First-principles data

r2SCAN+rVV10 run on Tm2O2S in P-3m1 (remark: 4f levels left out) finished: computed Eg (direct) = 3.60 eV
HSE06 run on magnesium orthotitanate in P2/c finished: computed Eg (direct) = 4.96 eV
r2SCAN+rVV10 run on Na2ScSbTe4 in P2/m finished: computed Eg (direct) = 1.37 eV
r2SCAN+U run on CuMn2CrO6 (copper manganese chromium oxide) in C2/m finished: computed Eg (direct) = 0.74 eV